First-principles data

Task: estimate the r2SCAN meta-GGA result for Mn_Ru (site 2 of 2) in 6H-BaRuO3 (1 in 6) (remark: doubtful: the run may have ended in a false, metastable or unconverged electronic or spin state).
Answer: spin polarization near EF -17.68 % and total spin magnetic moment of the cell 5.38 Bohr magnetons

Task: estimate the r2SCAN meta-GGA result for Pt7ZnCu intermetallic (space group P312, no. 149).
Answer: atomic volume 15 Å3/atom

Q: What does vdW-DF3-opt2 give for the (100) face of In4GeS3 (space group Pmmn, no. 59) (13.9 Å film) (remark: doubtful: it includes the strain energy of another functional's geometry)?
A: The specific surface energy is 0.4 J/m2.

Task: estimate the r2SCAN meta-GGA result for the (100) face of Ta2Ru5As (tantalum ruthenium arsenide) (space group Pbam, no. 55) (13.5 Å film).
Answer: DOS near EF (about ±0.2 eV) 0.557 states/eV per atom

Q: What does PET-OMat-S (machine-learned potential) give for Zn_In in AgIn2SbTe2 (space group Cm, no. 8) (1 in 12)?
A: The substitutional energy is 0.0 eV.

Task: estimate the SG4 result for CuAg3Mo2Te8 (copper silver molybdenum telluride) (space group F222, no. 22) (remark: doubtful: it includes the strain energy of another functional's geometry).
Answer: mixing energy relative to Cu2MoTe4 and Ag2MoTe4 in the P-42m structure 0.045 meV per atom

Q: What does EV93 give for Nb_Ti[0] in TiNb2Ru4Al intermetallic (space group R-3m, no. 166) (32-atom cell)?
A: The DOS near EF (about ±0.4 eV) is 0.630 states/eV per atom.

Task: estimate the r2SCAN meta-GGA result for Pb_Ga (next to 3 As and 1 P) in Ga7P4As3 (space group Imm2, no. 44) (1 in 14).
Answer: substitutional energy 2.2 eV

Q: What does r2SCAN meta-GGA give for a (001) film of In6GaBi2 (about 8 Å thick (on the ordered crystal's own axes), with Hg for the outermost In) (remark: doubtful)?
A: The vacuum work function is 4.3 eV.

Q: What does r2SCAN meta-GGA give for O substituting for N in rock-salt ZrN (space group Fm-3m) (1 in 27)?
A: The cell parameter a is 4.587 Å, the average distance from the impurity site to the 6 nearest atoms is 2.380 Å and the ΔV/V (per-atom volumes) is 0.078 %.

Q: What does mBEEF give for Vac_P[0] in LiMnPO4 (space group Cmcm, no. 63) (28-atom cell) (remark: not the ground state)?
A: The total spin magnetic moment of the cell is 15 Bohr magnetons and the largest atomic spin magnetic moment is 3.652 Bohr magnetons.

Q: What does WC give for the (100) surface of GaAl2P2Sb (space group I-4m2) (10.0 Å film)?
A: The CBM depth below vacuum is 4.5 eV.